DFT results

PET-MAD-S 1.6+D3(BJ) (machine-learned potential) predicts that CdI2-type MgBr2 has a lowest zone-center optical phonon frequency (negative if imaginary) of 98.46 cm-1.
LDA gives MoTiW2Se8 (Pmm2) (pressurized to 1.5 GPa) a near-Fermi-level density of states (DOS, window half-width ≈ 0.4 eV) of 0.315 states/eV per atom.
PBE predicts that InAs has a bulk modulus B0 of 48 GPa. In experiments on InAs (F-43m), the bulk modulus is 57.9 GPa (zincblende).
PBE predicts that GaAlF6 (R-3) has a V/N of 12.0 Å³ per atom.